{"compound": "single gas-phase pair of neutral He and Ag atoms", "system": "lowest electronic state found, spin-unrestricted", "method": "scalar-relativistic r2SCAN", "net number of unpaired spins (1.3 Å apart)": 1, "net number of unpaired spins (1.4 Å apart)": 1, "net number of unpaired spins (1.5 Å apart)": 1, "net number of unpaired spins (1.6 Å apart)": 1, "net number of unpaired spins (1.8 Å apart)": 1, "net number of unpaired spins (2 Å apart)": 1}
{"compound": "single gas-phase pair of neutral Cr and Br atoms", "system": "lowest electronic state found, spin-unrestricted", "method": "scalar-relativistic ωB97M-V", "remark": "unlike r2SCAN's", "net number of unpaired spins (1.2 Å apart)": 3, "net number of unpaired spins (1.3 Å apart)": 3, "net number of unpaired spins (1.4 Å apart)": 3, "net number of unpaired spins (1.5 Å apart)": 3}
{"compound": "single gas-phase pair of neutral Ar and Te atoms", "system": "lowest electronic state found, spin-unrestricted", "method": "scalar-relativistic MP2", "remark": "unlike r2SCAN's", "net number of unpaired spins (0.9 Å apart)": 0.00}
{"compound": "single gas-phase pair of neutral Li and Nb atoms", "system": "lowest electronic state found, spin-unrestricted", "method": "scalar-relativistic LDA", "remark": "unlike r2SCAN's", "net number of unpaired spins (1.3 Å apart)": 0.00, "net number of unpaired spins (1.4 Å apart)": 0.00, "net number of unpaired spins (1.5 Å apart)": 0.00, "net number of unpaired spins (2.2 Å apart)": 4}
{"compound": "single gas-phase pair of neutral F and Pb atoms", "system": "lowest electronic state found, spin-unrestricted", "method": "scalar-relativistic CCSD(T)", "remark": "unlike r2SCAN's", "net number of unpaired spins (0.35 Å apart)": 3, "net number of unpaired spins (0.9 Å apart)": 1}
{"compound": "an isolated pair of neutral He and Ti atoms", "system": "lowest electronic state found, spin-unrestricted", "method": "scalar-relativistic r2SCAN", "net number of unpaired spins (2 Å apart)": 4, "net number of unpaired spins (2.2 Å apart)": 4, "net number of unpaired spins (2.4 Å apart)": 4}
{"compound": "single gas-phase pair of neutral In and W atoms", "system": "lowest electronic state found, spin-unrestricted", "method": "scalar-relativistic Hartree-Fock", "remark": "unlike r2SCAN's", "net number of unpaired spins (2.6 Å apart)": 7}
{"compound": "an isolated pair of neutral N and Nb atoms", "system": "lowest electronic state found, spin-unrestricted", "method": "scalar-relativistic MP2", "remark": "unlike r2SCAN's", "net number of unpaired spins (0.9 Å apart)": 2, "net number of unpaired spins (1 Å apart)": 2}
{"compound": "an isolated pair of neutral Ni and Os atoms", "system": "lowest electronic state found, spin-unrestricted", "method": "scalar-relativistic Hartree-Fock", "remark": "unlike r2SCAN's", "net number of unpaired spins (2 Å apart)": 6}
{"compound": "single gas-phase pair of neutral C and Si atoms", "system": "lowest electronic state found, spin-unrestricted", "method": "scalar-relativistic r2SCAN", "net number of unpaired spins (0.07 Å apart)": 2, "net number of unpaired spins (0.1 Å apart)": 2, "net number of unpaired spins (0.125 Å apart)": 2, "net number of unpaired spins (0.15 Å apart)": 0.00, "net number of unpaired spins (0.2 Å apart)": 0.00, "net number of unpaired spins (0.25 Å apart)": 0.00}
{"compound": "an isolated pair of neutral Na and Ru atoms", "system": "lowest electronic state found, spin-unrestricted", "method": "scalar-relativistic CCSD(T)", "remark": "unlike r2SCAN's", "net number of unpaired spins (0.6 Å apart)": 3, "net number of unpaired spins (0.9 Å apart)": 3}
{"compound": "single gas-phase pair of neutral Fe and Pd atoms", "system": "lowest electronic state found, spin-unrestricted", "method": "scalar-relativistic r2SCAN", "net number of unpaired spins (1.3 Å apart)": 2, "net number of unpaired spins (1.4 Å apart)": 4, "net number of unpaired spins (1.5 Å apart)": 4, "net number of unpaired spins (1.6 Å apart)": 4, "net number of unpaired spins (1.8 Å apart)": 4, "net number of unpaired spins (2 Å apart)": 4}
{"compound": "neutral Ba atom interacting with a second neutral Ba atom in vacuum", "system": "lowest electronic state found, spin-unrestricted", "method": "scalar-relativistic CCSD(T)", "remark": "unlike r2SCAN's", "net number of unpaired spins (0.9 Å apart)": 0.00, "net number of unpaired spins (1 Å apart)": 0.00, "net number of unpaired spins (1.3 Å apart)": 2, "net number of unpaired spins (1.5 Å apart)": 2, "net number of unpaired spins (1.6 Å apart)": 2}
{"compound": "single gas-phase pair of neutral Cr and Ru atoms", "system": "lowest electronic state found, spin-unrestricted", "method": "scalar-relativistic r2SCAN", "net number of unpaired spins (1.2 Å apart)": 2, "net number of unpaired spins (1.3 Å apart)": 2, "net number of unpaired spins (1.5 Å apart)": 2, "net number of unpaired spins (1.6 Å apart)": 2}
{"compound": "single gas-phase pair of neutral Y and Sb atoms", "system": "lowest electronic state found, spin-unrestricted", "method": "scalar-relativistic MP2", "remark": "unlike r2SCAN's", "net number of unpaired spins (0.4 Å apart)": 2, "net number of unpaired spins (0.45 Å apart)": 2, "net number of unpaired spins (1.5 Å apart)": 0.00}
{"compound": "single gas-phase pair of neutral As and Zr atoms", "system": "lowest electronic state found, spin-unrestricted", "method": "scalar-relativistic r2SCAN", "net number of unpaired spins (0.3 Å apart)": 1, "net number of unpaired spins (0.35 Å apart)": 1, "net number of unpaired spins (0.4 Å apart)": 1, "net number of unpaired spins (0.45 Å apart)": 1, "net number of unpaired spins (0.5 Å apart)": 1, "net number of unpaired spins (0.6 Å apart)": 1}